Simulation summary

| Formula | Space group | Method | Remark | Highest Γ-point phonon frequency [cm⁻¹] |
|---|---|---|---|---|
| CsGeO6Cl | P312, no. 149 | GGA-PBEsol | doubtful: two programs disagree under PBEsol; without LO-TO splitting | 782 |
| AgPbI3 | Cmcm, no. 63 | GGA-PBEsol | without LO-TO splitting | 119 |
| Ir3Fe3Cu2 | Cmmm, no. 65 | GGA-PBEsol | without LO-TO splitting | 272 |
| CaOsFeP2 | I-4m2, no. 119 | MACE-MPA-0 (machine-learned potential) | without LO-TO splitting | 333 |